Computed values

Calculations on one Cu atom inserted into a silicon-rich a-SiN:H network containing 13% hydrogen (ground-state site in each structural model, averaged over models) with DD-PBE0 on r2SCAN geometries (remark: not checked against measurements; the glass is a bond-switching model; the guest binds to a flaw of the glass in some cells) yield a (+1/−1) level relative to the valence band maximum of 2.31 eV.
Calculations on the Si PKA in Si (Fd-3m) (primary knock-on atom with 4 bonds to Si, given 20.6 eV of kinetic energy along [0.72 1 0.27], 24° from head-on with a bonded neighbor, aimed 1.0 Å wide of the Si atom 2.1 Å ahead, one 144-atom simulation at 0 K) with r2SCAN molecular dynamics yield a potential energy increase ΔU with respect to the ideal lattice after 37.39 fs of 10.50 eV, a potential energy increase ΔU with respect to the ideal lattice after 54.74 fs of 14.48 eV and a potential energy increase ΔU with respect to the ideal lattice after 85.55 fs of 17.35 eV.
With HSE06 on r2SCAN+rVV10 geometries, we obtain for titanium-doped o-Hf₀.₅Zr₀.₅O₂ (Pbcn), dopant content 18.8% of cation sites (zero pressure, one Hf₁₃Zr₁₃Ti₆O₆₄ SQS) (remark: not checked against measurements) an energy relative to the polar o-phase (Pca2_1) of -38.8 meV per formula unit.
Calculations on the product complex of the gas-phase silylation Ti(N(CH3)2)4 + SiH4 → Ti(N(CH3)2)3(SiH3) + HN(CH3)2 (singlet) with ωB97X-D3(BJ) yield a r(Ti–N) of the scissile bond of 2.37 angstrom, a Ti-N Mayer bond order (bond broken by the reaction) of 0.29, a r(H–Si) of the scissile bond of 3.09 angstrom, a H-Si Mayer bond order (bond broken by the reaction) of 0.00, a Ti-Si bond distance (bond that forms during the reaction) of 2.59 angstrom and a Mayer bond order of the Ti–Si bond formed in the reaction of 0.87.
With PBEsol on rescaled r2SCAN geometries, we obtain for O trapped at a vacancy of N in TaN (P-6m2) (O next to 6 Ta and 8 N, including the vacancy's formation, O taken from O2 gas, removed N referred to the pure element) (remark: not checked against measurements) a solution energy E_sol excluding zero-point energy of -0.54 eV and a heat of solution with the ZPE correction calculated in r2SCAN of -0.51 eV.
Calculations on Ni diffusion along the Σ3 (111)[1-10] symmetric tilt grain boundary in fcc Al with RPBE (remark: the same calculation in r2SCAN missed its lab check) yield a segregation energy referenced to the solute's lowest-energy site in bulk Al (negative values favor segregation) of 0.00 eV.
Calculations on gaseous FeO (name: iron monoxide) with PBE0-D3(BJ)//ωB97X-D3(BJ) (remark: the double hybrid and the other functionals disagree) yield an IP_vert of 8.63 eV and an adiabatic ionization energy of 8.63 eV.
With PBEsol on HSE06 geometries, we obtain for a vacancy on the gallium sublattice (V(Ga)) in zinc-blende GaAs (defect charge -1, total spin 1, approximate point group C3v) (remark: probably depends on the cell's size) a total arsenic spin population of 1.65 electrons and a total gallium spin population of 0.35 electrons.
Calculations on an I atom (in HI2Si; bonded to Si; one of 2 alike) of reacted SiH2I2 (split into HI2Si (on O) and H (on Si)) on dried amorphous SiO2, with strained, exposed Si and 1.4 free OH per nm² (coverage 0.69 per nm²) with r2SCAN+rVV10 (remark: one small patch, and a learned potential made the glass; the surface is metastable, as it has a lower form; other products may be lower) yield an I–Si bond length of 2.45 angstrom and a height along the surface normal, measured from the adsorbate-free slab's topmost heavy atom of 2.5 angstrom.
With r2SCAN with semicore states, we obtain for an O atom (bonded to 3 In and 1 Zn at 1.93 to 2.41 Å) in amorphous In-Ga-Zn-O (In:Ga:Zn = 5:1:6) (pristine structure from quench run 4) (remark: such values missed their lab check; a learned potential made the glass; the sign means little, as η is near 1) a ¹⁷O quadrupole coupling constant (C_Q) of -2.25 MHz.
Calculations on *SiH(CH₃)₃ → *Si(CH₃)₃ + *H on Ir(111) predosed with fluorine to 11.6 atoms nm⁻² (1.03 nm² surface supercell) with rev-vdW-DF2 yield a silicon-hydrogen distance in the activated complex (bond being broken) of 2.17 angstrom, an imaginary frequency of the transition state (magnitude, rigid slab) of 207 cm^-1, a q_Bader(ads) at the TS of 1.08 e and a zero-point energy contribution to the forward activation barrier of -0.08 eV.
Calculations on IM2 (aqueous Si–Ge cleavage by HF₂⁻, Si(OH)₃-GeH₃ cluster model of SiGe) (3 further explicit waters, etchant at 1 mol/L, associative path; at this point: with the bond broken and a new group on the center) with ωB97M-V/SMD//B3LYP-D4 yield an intrinsic atomic orbital (IAO) charge on the Si center of 1.99 e, an IAO charge on the leaving Ge of -0.33 e and a Si-F WBO (newly formed bond) of 0.62.
Calculations on the reaction Rh(MeCp)* + H* → Rh* + MeCpH* on Rh(111) (MeCpH: 1-methylcyclopentadiene) with rev-vdW-DF2 (remark: this method puts whole depositions too far uphill) yield a reaction energy relative to isolated adsorbed species, without coadsorbate interactions of 0.74 eV.
Calculations on InP (F-43m) with Cd on 3.12% of the In sites (6.1×10²⁰ cm⁻³) (periodic array of neutral dopants, at the undoped r2SCAN+rVV10 lattice, no spin-orbit coupling) with TASK on r2SCAN geometries (remark: not checked against measurements) yield a hole Fermi energy Ev − EF of the undoped host at equal hole density in the rigid-band approximation of 0.183 eV and a D(EF) for rigid bands of the pure host at matched hole density of 5.1e+21 per eV per cm³.
With PBEsol on r2SCAN geometries, we obtain for interstitial Mg in a-SiN:H with 20 at.% H (ground-state site in each structural model, averaged over models) (remark: not checked against measurements; the glass is a bond-switching model; the guest binds to a flaw of the glass in some cells; a charge between them is left out, as it didn't stay on the guest) a (+2/0) level relative to the valence band maximum of 1.42 eV.
With rev-vdW-DF2, we obtain for CHCHCHCCH* → CHCHCCH* + CH* on the Ni/Si-terminated NiSi(010) surface (b < a < c) (remark: not checked against measurements) a reaction energy relative to isolated adsorbed species, without coadsorbate interactions of -0.25 eV.
Calculations on trimethoxy(phenyl)silane adsorbed on amorphous Al₂O₃ surface bearing 7.2 OH groups per nm² (2.22 nm² surface unit cell) with transition-state theory on rev-vdW-DF2//r2SCAN+rVV10 (remark: not checked against measurements; one patch of a glass that a learned potential made; the slab has a lower form) yield an Arrhenius E_des for intact molecular desorption at 250 °C of 1.35 eV, a log10 of the first-order rate constant for molecular desorption in s⁻¹ at 150 °C of 4.8, a log10 of the first-order rate constant for molecular desorption in s⁻¹ at 250 °C of 7.9, a log10 of the first-order rate constant for molecular desorption in s⁻¹ at 350 °C of 10.0 and a log10 of the first-order rate constant for molecular desorption in s⁻¹ at 450 °C of 11.5.
With r2SCAN, we obtain for interstitial copper (Cuᵢ) in wurtzite BeO (remark: may be far off, from a poor partition) a Bader charge of the Cu atom in charge state +3 of 1.35 e, a Bader charge of the Cu atom in charge state +2 of 1.10 e, a Bader charge of the Cu atom in charge state +1 of 0.56 e and a Bader charge of the Cu atom in charge state -1 of 0.07 e.
With RPBE//rev-vdW-DF2, we obtain for the reaction MoO(EtCp)* → MoO* + (EtCp)* on Mo(110) (remark: the saddle has no imaginary mode on a rigid slab) an activation barrier relative to the adsorbed reactant of 1.07 eV.
Calculations on the gas-phase reaction LaCp2I → LaCp2 + I with a collision-limit estimate on r2SCAN-D4//PBE0-D3(BJ) (remark: not checked against measurements) yield a log10(k∞,max/s⁻¹) at 200 °C of -27.0, a log10(k∞,max/s⁻¹) at 300 °C of -19.5 and a log10(k∞,max/s⁻¹) at 400 °C of -14.3.
With PBEsol ΔSCF on r2SCAN+rVV10 geometries, we obtain for a surface Ru atom (bonded to 9 Ru, and to Si of the adsorbate; 1.2 Å below the adsorbate-free surface's top heavy atom) beside reacted SiBr4 (split into Br2Si (on O and Ru) and 2 × Br (on Ru)) on Ru(0001), with a quarter layer of O in hcp hollows (2×2) (coverage 0.99 per nm²) (remark: its lab check passed, but had no case like this; other products may be lower) a Ru 3d5/2 core-electron binding energy (CEBE) from EF on a scale anchored to one measured line of 279.70 eV and an EB(Ru 3d5/2) − EB(substrate Ru 3d5/2) of -0.29 eV.
With LAK on r2SCAN geometries, we obtain for an In atom (neighbours O at 2.12, 2.13, 2.17, 2.19, 2.20 and 2.36 Å; nearest metal In at 3.22 Å; 3.09 Å from the defect) at interstitial H (charge +1; as a hydroxyl; nearest metals In at 2.5 Å, In at 2.6 Å, In at 2.9 Å, In at 3.1 Å and In at 3.3 Å) in a-In₂O₃ (remark: such values missed their lab check, which had only other elements; a learned potential made the glass; the structure isn't a minimum in HSE06) a QCC C_Q for In-115 of 176 MHz and a quadrupolar asymmetry of 0.28.
Calculations on a freestanding (011)-oriented Hf₀.₅Zr₀.₅O₂ thin film 8 cation layers thick, cut from the ferroelectric orthorhombic Pca2_1 phase (polar axis c, Hf and Zr in alternate planes, at +3% biaxial strain, with 1 × (OH⁻ added on the positive face and H⁺ added on the negative face) per 40 Å² cell) with r2SCAN+rVV10 (remark: not checked against measurements; sensitive to the arrangement of H; the k-mesh can miss a band edge) yield an ionization potential (IP) on the positive-polarization side of 7.11 eV, an ionisation energy at the polarisation's negative face of 5.34 eV, an Eea (positively polarised face) of 3.50 eV, a χ (P⁻ surface) of 1.74 eV and a calculated band gap (counting any surface states) of 3.61 eV.
With r2SCAN, we obtain for Si substituting for Al at the Σ3 (112)[1-10] symmetric tilt grain boundary in CsCl-type RuAl (substituting on the most open Al site, one solute atom per 0.87 nm²) (remark: not checked against measurements; the host has moments that may be an artifact) a solute segregation energy, referenced to a substitutional site in bulk RuAl (negative values favour segregation) of 0.26 eV.